| Formula | System | Functional | Remark | Electric quadrupole coupling constant C_Q of the O-17 nucleus [MHz] | EFG asymmetry parameter η |
|---|---|---|---|---|---|
| amorphous-phase InGaZnO4 | O atom (bonded to 1 Ga and 3 Zn; 2.84 Å from the defect) at an O vacancy holding one H (charge +1; as H on metal; the missing O was bonded to 3 In and 1 Ga; nearest metals In at 2.1 Å, In at 2.2 Å, Ga at 2.3 Å, In at 2.3 Å and Ga at 3.3 Å) | DFT-r2SCAN | such values missed their lab check; a learned potential made the glass | -4.18 | 0.74 |